BiOsO₄ (Cmcm); r2SCAN linear response, Monte Carlo; linear-response Néel temperature TN 595 K
hexagonal NiSe; r2SCAN linear response, Monte Carlo; linear-response Néel temperature TN 621 K
CrMoO₃ (R3̄); r2SCAN linear response, Monte Carlo; linear-response Néel temperature TN 827 K
YOsO₄ (P2₁/c); r2SCAN linear response, Monte Carlo; linear-response Néel temperature TN 341 K
orthorhombic La₂CuO₄; r2SCAN linear response, Monte Carlo; linear-response Néel temperature TN 239 K [lab value: Néel temperature 320 K (orthorhombic, approximate, stoichiometric oxygen)]
LaOsO₄ (P2₁/c); r2SCAN linear response, Monte Carlo; linear-response Néel temperature TN 369 K